Simulation summary

At the RPBE on r2SCAN+rVV10 geometries level, single Ca adatom on a free-standing pristine InSe monolayer (remark: the same calculation in r2SCAN+rVV10 missed its lab check; may not be converged) shows an energy relative to the free atom (at the transition state for passing through) of 0.09 eV.
According to DFT (PBEsol), Ni at the Rh(111)/α-quartz SiO2(0001) coincidence interface with O-terminated SiO2 (one solute atom per 0.81 nm², matched at 13:4 surface cells, rotated by 13.9°, SiO2 strained by -1.5% and -1.5%) (remark: the same calculation in r2SCAN missed its lab check; an idealized interface, with no sites tried inside the SiO2; the fracture surfaces are metastable; the bare oxygen-rich face may have a lower form) has a Rice-Wang change in the work of separation per solute atom (negative if embrittling) (solute on the Rh fracture surface) of -0.58 eV.
According to DFT (r2SCAN), sulfur diffusing interstitially in alpha-quartz silicon(IV) oxide (space group P3221) (path: the lowest for long-range travel along one line, charge 0) (remark: a rival form or path lies close; not checked against measurements) has a migration volume (positive if pressure raises the barrier) of -6.6 Å³, a slope of the migration barrier with tensile biaxial strain in the (001) plane of -1 meV/%, a slope of the migration barrier with tensile strain under uniaxial stress along [100] (minimum over orientations) of -15 meV/% and a slope of the migration barrier with tensile strain under uniaxial stress along [100] (maximum over orientations) of 29 meV/%.
At the transition-state theory on rev-vdW-DF2//r2SCAN+rVV10 (no better than guessing on published processes) level, the initial uptake of BCl3 with no inhibitor on bare Si(100), with buckled dimers (p(2×2)) versus methylated amorphous SiO2 (a model of SiOCH), with 2.8 Si-CH3 and 1.4 OH per nm² (precursor at 10 Pa) (remark: this method missed its lab check on sticking probabilities; first steps on ideal surfaces, not a film's selectivity; one patch of a glass that a learned potential made; the slab may have a lower form; this approach missed its lab check on selectivity; uptake on bare Si may be too high) shows a log10 of the uptake rate on bare Si over that on SiOCH (400 °C) of 4.4.
According to detailed balance with unit sticking on rev-vdW-DF2, adsorbed SiClI3 on Si-terminated NiSi2(111) (remark: this method missed its lab check on binding energies) has a log10 of the desorption rate constant in s⁻¹ (200 °C) of 10.6, a log10 of the desorption rate constant in s⁻¹ (300 °C) of 11.7 and a log10 of the desorption rate constant in s⁻¹ (400 °C) of 12.4.
At the rev-vdW-DF2 level, the reaction RuCp2* → Ru(cyclo[CCHCHCHCH])(Cp)* + H* on Ru(0001) precovered with 10.1 O per nm² (1.59 nm² cell) (remark: this method missed its lab check on clean surfaces' barriers; the barrier may be too low, as DFT didn't follow the whole path; any barrier to entering the layer is left out) shows an energy of the transition state relative to the gas-phase reactant of -0.72 eV.
According to ωB97M-V//ωB97X-D3(BJ), the gas-phase reaction Ru(tmm)(CO)2 + C6H5OH → RuH(OC6H5)(tmm)(CO)2 (second reactant: a molecular model of a phenolic hydroxyl; surface modeled: an oxidised carbon mask, or a resist; tmm: trimethylenemethane) (remark: not checked against measurements; the saddle lies below the product; a lower saddle may exist) has an activation enthalpy at 298 K (from separated reactants, singlet path) of 81.0 kJ/mol.
According to optB88-vdW//rev-vdW-DF2, the bond scission of adsorbed Al(C2H5)Br2 that gives AlBr2* and C2H5* on the Al-terminated (110) surface of Al3Ti (remark: this method puts whole depositions too far uphill) has a reaction energy (each species adsorbed separately) of 0.27 eV.